- Fe3Te4 (space group R-3): r2SCAN meta-GGA plasma frequency ω<sub>p</sub> 2.31 eV, v<sub>F</sub>,rms 3.45 ×10⁵ m/s, electrical resistivity times electron MFP 35.0 ×10⁻¹⁶ Ω m², minimum unscreened plasma frequency 2.15 eV, maximum plasma frequency 2.39 eV, ρλ along the most favorable axis 33.7 ×10⁻¹⁶ Ω m²
- rhombohedral Ba<sub>6</sub>Tc<sub>2</sub>ON<sub>6</sub> (space group R-3): r2SCAN meta-GGA plasma frequency ω<sub>p</sub> 0.71 eV, v<sub>F</sub>,rms 1.04 ×10⁵ m/s, electrical resistivity times electron MFP 114 ×10⁻¹⁶ Ω m², minimum unscreened plasma frequency 0.61 eV, maximum plasma frequency 0.87 eV, ρλ along the most favorable axis 79.6 ×10⁻¹⁶ Ω m²
- Ni6GaSn (space group P4/mmm): r2SCAN meta-GGA plasma frequency ω<sub>p</sub> 2.30 eV, v<sub>F</sub>,rms 2.49 ×10⁵ m/s, electrical resistivity times electron MFP 26.0 ×10⁻¹⁶ Ω m², minimum unscreened plasma frequency 1.97 eV, maximum plasma frequency 2.45 eV, ρλ along the most favorable axis 21.9 ×10⁻¹⁶ Ω m²
- Y8C3S (space group R-3m): r²SCAN+rVV10 plasma frequency ω<sub>p</sub> 2.37 eV, v<sub>F</sub>,rms 3.11 ×10⁵ m/s, electrical resistivity times electron MFP 29.0 ×10⁻¹⁶ Ω m², minimum unscreened plasma frequency 1.45 eV, maximum plasma frequency 2.72 eV, ρλ along the most favorable axis 22.4 ×10⁻¹⁶ Ω m²
- orthorhombic PrCoAl<sub>4</sub> (space group Pmma): r2SCAN meta-GGA plasma frequency ω<sub>p</sub> 1.93 eV, v<sub>F</sub>,rms 3.31 ×10⁵ m/s, electrical resistivity times electron MFP 50.2 ×10⁻¹⁶ Ω m², minimum unscreened plasma frequency 1.75 eV, maximum plasma frequency 2.06 eV, ρλ along the most favorable axis 46.8 ×10⁻¹⁶ Ω m²
- tetragonal YMgRh<sub>2</sub> (space group P4/mmm): r2SCAN meta-GGA plasma frequency ω<sub>p</sub> 5.11 eV, v<sub>F</sub>,rms 7.12 ×10⁵ m/s, electrical resistivity times electron MFP 14.0 ×10⁻¹⁶ Ω m², minimum unscreened plasma frequency 4.54 eV, maximum plasma frequency 5.38 eV, ρλ along the most favorable axis 13.2 ×10⁻¹⁶ Ω m²
- tetragonal Y<sub>2</sub>Ir<sub>3</sub>PdGa<sub>4</sub> (space group P-4m2): r2SCAN meta-GGA plasma frequency ω<sub>p</sub> 4.21 eV, v<sub>F</sub>,rms 5.16 ×10⁵ m/s, electrical resistivity times electron MFP 14.9 ×10⁻¹⁶ Ω m², minimum unscreened plasma frequency 3.27 eV, maximum plasma frequency 4.62 eV, ρλ along the most favorable axis 12.1 ×10⁻¹⁶ Ω m²
- orthorhombic SrMgZn<sub>2</sub> (space group Pnma): r2SCAN meta-GGA plasma frequency ω<sub>p</sub> 3.96 eV, v<sub>F</sub>,rms 4.93 ×10⁵ m/s, electrical resistivity times electron MFP 17.3 ×10⁻¹⁶ Ω m², minimum unscreened plasma frequency 3.21 eV, maximum plasma frequency 5.08 eV, ρλ along the most favorable axis 11.7 ×10⁻¹⁶ Ω m²
- Pd3Cu2Au3 (space group Immm): r2SCAN meta-GGA plasma frequency ω<sub>p</sub> 5.51 eV, v<sub>F</sub>,rms 8.61 ×10⁵ m/s, electrical resistivity times electron MFP 14.9 ×10⁻¹⁶ Ω m², minimum unscreened plasma frequency 4.78 eV, maximum plasma frequency 6.09 eV, ρλ along the most favorable axis 12.5 ×10⁻¹⁶ Ω m²
- monoclinic Rh<sub>3</sub>Bi<sub>2</sub>As<sub>2</sub> (space group P2<sub>1</sub>/c): r2SCAN meta-GGA plasma frequency ω<sub>p</sub> 2.91 eV, v<sub>F</sub>,rms 3.18 ×10⁵ m/s, electrical resistivity times electron MFP 20.9 ×10⁻¹⁶ Ω m², minimum unscreened plasma frequency 2.30 eV, maximum plasma frequency 3.36 eV, ρλ along the most favorable axis 16.2 ×10⁻¹⁶ Ω m²
- orthorhombic CaNiIn<sub>4</sub> (space group Pmma): r2SCAN meta-GGA plasma frequency ω<sub>p</sub> 3.94 eV, v<sub>F</sub>,rms 6.25 ×10⁵ m/s, electrical resistivity times electron MFP 21.6 ×10⁻¹⁶ Ω m², minimum unscreened plasma frequency 3.18 eV, maximum plasma frequency 4.35 eV, ρλ along the most favorable axis 18.5 ×10⁻¹⁶ Ω m²
- monoclinic Ag<sub>3</sub>OF (space group C2/m): r2SCAN meta-GGA plasma frequency ω<sub>p</sub> 0.60 eV, v<sub>F</sub>,rms 1.77 ×10⁵ m/s, electrical resistivity times electron MFP 289 ×10⁻¹⁶ Ω m², minimum unscreened plasma frequency 0.47 eV, maximum plasma frequency 0.72 eV, ρλ along the most favorable axis 211 ×10⁻¹⁶ Ω m²
- tetragonal Cr<sub>2</sub>CoPd<sub>9</sub> (space group P4/mmm): r2SCAN meta-GGA plasma frequency ω<sub>p</sub> 3.34 eV, v<sub>F</sub>,rms 2.26 ×10⁵ m/s, electrical resistivity times electron MFP 12.1 ×10⁻¹⁶ Ω m², minimum unscreened plasma frequency 2.46 eV, maximum plasma frequency 3.70 eV, ρλ along the most favorable axis 10.5 ×10⁻¹⁶ Ω m²
- ScTi2Pd8 (space group C2/m): r2SCAN meta-GGA plasma frequency ω<sub>p</sub> 2.71 eV, v<sub>F</sub>,rms 2.81 ×10⁵ m/s, electrical resistivity times electron MFP 20.4 ×10⁻¹⁶ Ω m², minimum unscreened plasma frequency 2.28 eV, maximum plasma frequency 2.94 eV, ρλ along the most favorable axis 17.5 ×10⁻¹⁶ Ω m²
- hexagonal PtIn<sub>3</sub>Ga<sub>3</sub>Ge<sub>2</sub> (space group P-62m): r2SCAN meta-GGA plasma frequency ω<sub>p</sub> 5.83 eV, v<sub>F</sub>,rms 8.26 ×10⁵ m/s, electrical resistivity times electron MFP 12.8 ×10⁻¹⁶ Ω m², minimum unscreened plasma frequency 5.45 eV, maximum plasma frequency 6.53 eV, ρλ along the most favorable axis 11.0 ×10⁻¹⁶ Ω m²
- La3Au2Sb3 (space group P63/mmc): r²SCAN+rVV10 plasma frequency ω<sub>p</sub> 0.52 eV, v<sub>F</sub>,rms 2.36 ×10⁵ m/s, electrical resistivity times electron MFP 496 ×10⁻¹⁶ Ω m², minimum unscreened plasma frequency 0.22 eV, maximum plasma frequency 0.62 eV, ρλ along the most favorable axis 371 ×10⁻¹⁶ Ω m²
- orthorhombic Y<sub>3</sub>Ga (space group Immm): r2SCAN meta-GGA plasma frequency ω<sub>p</sub> 3.11 eV, v<sub>F</sub>,rms 3.56 ×10⁵ m/s, electrical resistivity times electron MFP 19.0 ×10⁻¹⁶ Ω m², minimum unscreened plasma frequency 2.64 eV, maximum plasma frequency 3.58 eV, ρλ along the most favorable axis 15.3 ×10⁻¹⁶ Ω m²
- tetragonal Ca<sub>2</sub>NiCu<sub>3</sub>Ge<sub>4</sub> (space group P-4m2): r2SCAN meta-GGA plasma frequency ω<sub>p</sub> 5.52 eV, v<sub>F</sub>,rms 6.68 ×10⁵ m/s, electrical resistivity times electron MFP 11.3 ×10⁻¹⁶ Ω m², minimum unscreened plasma frequency 4.05 eV, maximum plasma frequency 6.12 eV, ρλ along the most favorable axis 9.29 ×10⁻¹⁶ Ω m²
- monoclinic La<sub>2</sub>RhPd (space group P2<sub>1</sub>/m): r2SCAN meta-GGA plasma frequency ω<sub>p</sub> 4.20 eV, v<sub>F</sub>,rms 5.30 ×10⁵ m/s, electrical resistivity times electron MFP 15.6 ×10⁻¹⁶ Ω m², minimum unscreened plasma frequency 3.71 eV, maximum plasma frequency 4.58 eV, ρλ along the most favorable axis 13.3 ×10⁻¹⁶ Ω m²
- rhombohedral Na<sub>2</sub>Pt<sub>3</sub>Ga (space group R-3m): r2SCAN meta-GGA plasma frequency ω<sub>p</sub> 4.96 eV, v<sub>F</sub>,rms 6.95 ×10⁵ m/s, electrical resistivity times electron MFP 14.5 ×10⁻¹⁶ Ω m², minimum unscreened plasma frequency 4.52 eV, maximum plasma frequency 5.74 eV, ρλ along the most favorable axis 10.9 ×10⁻¹⁶ Ω m²
- CaRh4P3 (space group P4/mmm): r2SCAN meta-GGA plasma frequency ω<sub>p</sub> 3.45 eV, v<sub>F</sub>,rms 4.32 ×10⁵ m/s, electrical resistivity times electron MFP 20.9 ×10⁻¹⁶ Ω m², minimum unscreened plasma frequency 3.40 eV, maximum plasma frequency 3.54 eV, ρλ along the most favorable axis 19.2 ×10⁻¹⁶ Ω m²
- orthorhombic ZrW<sub>14</sub>Mo (space group Cmmm): r2SCAN meta-GGA plasma frequency ω<sub>p</sub> 6.32 eV, v<sub>F</sub>,rms 8.23 ×10⁵ m/s, electrical resistivity times electron MFP 10.9 ×10⁻¹⁶ Ω m², minimum unscreened plasma frequency 6.22 eV, maximum plasma frequency 6.44 eV, ρλ along the most favorable axis 10.4 ×10⁻¹⁶ Ω m²
- Sr2IrO4 (space group I41/acd): r2SCAN meta-GGA plasma frequency ω<sub>p</sub> 2.30 eV, v<sub>F</sub>,rms 2.95 ×10⁵ m/s, electrical resistivity times electron MFP 30.2 ×10⁻¹⁶ Ω m², minimum unscreened plasma frequency 0.20 eV, maximum plasma frequency 2.81 eV, ρλ along the most favorable axis 20.2 ×10⁻¹⁶ Ω m²
- Hf2ZrNi4As4 (space group Pm): r2SCAN meta-GGA plasma frequency ω<sub>p</sub> 1.06 eV, v<sub>F</sub>,rms 2.20 ×10⁵ m/s, electrical resistivity times electron MFP 104 ×10⁻¹⁶ Ω m², minimum unscreened plasma frequency 0.76 eV, maximum plasma frequency 1.27 eV, ρλ along the most favorable axis 71.1 ×10⁻¹⁶ Ω m²
- La8Ge5Bi (space group I-4): r2SCAN meta-GGA plasma frequency ω<sub>p</sub> 1.31 eV, v<sub>F</sub>,rms 1.79 ×10⁵ m/s, electrical resistivity times electron MFP 57.4 ×10⁻¹⁶ Ω m², minimum unscreened plasma frequency 0.90 eV, maximum plasma frequency 1.89 eV, ρλ along the most favorable axis 30.4 ×10⁻¹⁶ Ω m²
- monoclinic PtInGa<sub>4</sub> (space group P2<sub>1</sub>/m): r2SCAN meta-GGA plasma frequency ω<sub>p</sub> 5.80 eV, v<sub>F</sub>,rms 8.98 ×10⁵ m/s, electrical resistivity times electron MFP 14.0 ×10⁻¹⁶ Ω m², minimum unscreened plasma frequency 4.60 eV, maximum plasma frequency 7.39 eV, ρλ along the most favorable axis 9.12 ×10⁻¹⁶ Ω m²
- tetragonal Fe<sub>3</sub>CoAl<sub>4</sub> (space group P4/mmm): r2SCAN meta-GGA plasma frequency ω<sub>p</sub> 2.74 eV, v<sub>F</sub>,rms 3.96 ×10⁵ m/s, electrical resistivity times electron MFP 27.4 ×10⁻¹⁶ Ω m², minimum unscreened plasma frequency 2.65 eV, maximum plasma frequency 2.79 eV, ρλ along the most favorable axis 24.2 ×10⁻¹⁶ Ω m²
- monoclinic Ag<sub>8</sub>Zn<sub>4</sub>In (space group C2/m): r2SCAN meta-GGA plasma frequency ω<sub>p</sub> 7.52 eV, v<sub>F</sub>,rms 12.2 ×10⁵ m/s, electrical resistivity times electron MFP 11.0 ×10⁻¹⁶ Ω m², minimum unscreened plasma frequency 7.01 eV, maximum plasma frequency 7.81 eV, ρλ along the most favorable axis 10.4 ×10⁻¹⁶ Ω m²
- orthorhombic Ba<sub>3</sub>Ga<sub>2</sub>Si<sub>2</sub> (space group Immm): r2SCAN meta-GGA plasma frequency ω<sub>p</sub> 2.21 eV, v<sub>F</sub>,rms 4.10 ×10⁵ m/s, electrical resistivity times electron MFP 42.3 ×10⁻¹⁶ Ω m², minimum unscreened plasma frequency 0.75 eV, maximum plasma frequency 3.11 eV, ρλ along the most favorable axis 22.6 ×10⁻¹⁶ Ω m²
- La5Ni5Cu2 (space group C2/m): r2SCAN meta-GGA plasma frequency ω<sub>p</sub> 2.64 eV, v<sub>F</sub>,rms 2.83 ×10⁵ m/s, electrical resistivity times electron MFP 21.6 ×10⁻¹⁶ Ω m², minimum unscreened plasma frequency 2.15 eV, maximum plasma frequency 3.05 eV, ρλ along the most favorable axis 17.5 ×10⁻¹⁶ Ω m²
- hexagonal LaRh<sub>3</sub>Zn<sub>2</sub> (space group P6/mmm): r2SCAN meta-GGA plasma frequency ω<sub>p</sub> 4.28 eV, v<sub>F</sub>,rms 5.03 ×10⁵ m/s, electrical resistivity times electron MFP 14.6 ×10⁻¹⁶ Ω m², minimum unscreened plasma frequency 3.46 eV, maximum plasma frequency 5.57 eV, ρλ along the most favorable axis 9.43 ×10⁻¹⁶ Ω m²
- tetragonal Ca<sub>2</sub>Pt<sub>3</sub>InGa<sub>4</sub> (space group P-4m2): r2SCAN meta-GGA plasma frequency ω<sub>p</sub> 5.18 eV, v<sub>F</sub>,rms 6.78 ×10⁵ m/s, electrical resistivity times electron MFP 12.6 ×10⁻¹⁶ Ω m², minimum unscreened plasma frequency 3.33 eV, maximum plasma frequency 5.90 eV, ρλ along the most favorable axis 9.78 ×10⁻¹⁶ Ω m²